DFT results

* O/Cu(111) at +1% strain: the mean of r²SCAN and BEEF-vdW oxygen adsorption energy (θ = 1/4 ML) -1.60 eV, differential O adsorption energy from 1/4 to 1/2 ML -0.307 eV, differential O adsorption energy from 1/2 to 1 ML 1.11 eV, work function shift at 1/4 ML coverage 0.99 eV, perpendicular O–substrate stretch at θ = 1/4 ML 458 1/cm, ΔE_swap of the top two layers with O adsorbed 0.00 eV/atom
* substitutional In on Si site 2 of plane 2, with 4 Si nearest neighbors, in wide sample 4 of an amorphous Ti0.50Si0.50 contact to Si: a tunnelling model on HSE06 with spin–orbit coupling common logarithm of the specific contact resistance ρc in Ω·cm² -8.38
* substitutional sulfur dopant at the a-Ti0.50(Si,Ge)0.50-on-Si0.5Ge0.5 contact (wide sample 1, atomic layer 2, Si site 2, neighbouring atoms: 2 Ge and 2 Si): PET-MAD (a learned potential, unrelaxed) segregation energy relative to the bulk -0.997 eV
* Ge-site Ga impurity in the a-Ti0.62(Si,Ge)0.38 contact layer on Si0.5Ge0.5 (sample 1, site 10, coordination shell: 8 Ti, 1 Si): r²SCAN (VASP, relaxed) segregation energy relative to the bulk 0.0593 eV, change in electron barrier height (ΔΦB,n) -0.0108 eV, dopant-induced volume change 0.371 Å^3
* (11-21) ruthenium grain boundary with the atoms at its large-volume site and its small-volume site removed: PET-MAD (a learned potential) energy of segregation per defect -2.26 eV, grain boundary excess energy 0.668 J/m², excess free volume 0.0374 Å